Ge(100)-(2×1), with one Cl on each dimer atom, one impact of a neutral 25 eV Ar atom, incident along the normal, aimed at a point 0.1 Å from the highest Ge atom, on a line that passes 0.70 Å from Cl 2.0 Å above the top and 0.10 Å from Ge at the top, slab at 0 K | PBEsol on r²SCAN geometries (remark: not checked against measurements; not converged with the k-mesh; one trajectory, not a mean) | E(relaxed slab) + E(departed species at rest) − E(initial slab) − E(free projectile) 5.29 eV